{"formula": "C11H12Cl3N2O2PS", "sg": "P-1", "xc": "r2SCAN+rVV10", "mean Bader charge (C) [e]": 0.10, "mean Bader charge (H) [e]": 0.12, "mean Bader charge (P) [e]": 3.44, "mean Bader charge (O) [e]": -1.53, "mean Bader charge (N) [e]": -1.32, "mean Bader charge (S) [e]": 0.35}
{"formula": "CsErNb6Br18", "sg": "P-31c", "xc": "r2SCAN+rVV10", "mean Bader charge (Cs) [e]": 0.90, "mean Bader charge (Er) [e]": 2.04, "mean Bader charge (Nb) [e]": 1.23, "mean Bader charge (Br) [e]": -0.57}
{"formula": "Hf₂VPt", "sg": "No. 123", "xc": "r2SCAN", "mean Bader charge (Hf) [e]": 1.11, "mean Bader charge (V) [e]": -0.22, "mean Bader charge (Pt) [e]": -2.01}
{"formula": "AgRuF₇", "sg": "No. 14", "xc": "r2SCAN", "mean Bader charge (Ag) [e]": 1.33, "mean Bader charge (Ru) [e]": 2.53, "mean Bader charge (F) [e]": -0.55}
{"formula": "Cs₂GeI₂Br₄", "sg": "No. 139", "xc": "r2SCAN+rVV10", "mean Bader charge (Cs) [e]": 0.84, "mean Bader charge (Ge) [e]": 1.30, "mean Bader charge (I) [e]": -0.40, "mean Bader charge (Br) [e]": -0.55}
{"formula": "Ca₈B₃N₈", "sg": "No. 12", "xc": "r2SCAN", "mean Bader charge (Ca) [e]": 1.40, "mean Bader charge (B) [e]": 2.06, "mean Bader charge (N) [e]": -2.18}
{"formula": "Tb₂ZrS₅", "sg": "No. 62", "xc": "r2SCAN", "mean Bader charge (Tb) [e]": 1.96, "mean Bader charge (Zr) [e]": 2.19, "mean Bader charge (S) [e]": -1.22}
{"formula": "Na2MnN2", "sg": "Ibam", "xc": "r2SCAN", "mean Bader charge (Na) [e]": 0.84, "mean Bader charge (Mn) [e]": 1.34, "mean Bader charge (N) [e]": -1.51}
{"formula": "Y₃Mg₃RhIr₂", "sg": "No. 189", "xc": "r2SCAN", "mean Bader charge (Y) [e]": 1.62, "mean Bader charge (Mg) [e]": 1.44, "mean Bader charge (Rh) [e]": -3.36, "mean Bader charge (Ir) [e]": -2.92}
{"formula": "K₄Pu₂Br₉", "sg": "No. 165", "xc": "r2SCAN+U", "mean Bader charge (K) [e]": 0.86, "mean Bader charge (Pu) [e]": 1.76, "mean Bader charge (Br) [e]": -0.77}
{"formula": "SrLa₂Te₄", "sg": "No. 122", "xc": "r2SCAN+rVV10", "mean Bader charge (Sr) [e]": 1.46, "mean Bader charge (La) [e]": 1.72, "mean Bader charge (Te) [e]": -1.23}
{"formula": "ZrAl2Si", "sg": "I4/mmm", "xc": "r2SCAN", "mean Bader charge (Zr) [e]": 1.07, "mean Bader charge (Al) [e]": 0.10, "mean Bader charge (Si) [e]": -1.28}
{"formula": "Sr₂Cu₃SnGe₄", "sg": "No. 115", "xc": "r2SCAN", "mean Bader charge (Sr) [e]": 1.38, "mean Bader charge (Cu) [e]": -0.22, "mean Bader charge (Sn) [e]": 0.13, "mean Bader charge (Ge) [e]": -0.55}
{"formula": "V₆PdAs", "sg": "No. 200", "xc": "r2SCAN", "mean Bader charge (V) [e]": 0.56, "mean Bader charge (Pd) [e]": -1.83, "mean Bader charge (As) [e]": -1.52}
{"formula": "Fe₂(TeO₃)₃", "sg": "No. 62", "xc": "r2SCAN+U", "mean Bader charge (Fe) [e]": 1.97, "mean Bader charge (Te) [e]": 2.40, "mean Bader charge (O) [e]": -1.24}
{"formula": "ordered Sc₃Ga₀.₅Al₁.₅", "sg": "No. 11", "xc": "r2SCAN", "mean Bader charge (Sc) [e]": 1.21, "mean Bader charge (Ga) [e]": -2.06, "mean Bader charge (Al) [e]": -1.74}